Simulation summary

Q: What does HISS give for H at an interstitial site in amorphous In-Al oxide (In:Al = 2:1 at. ratio) (mean over sites) (remark: a learned potential made the glass; leaves out levels buried in the valence band, so may be too shallow)?
A: The filled Kohn-Sham level of H relative to the conduction band minimum, charge -1 is -2.89 eV.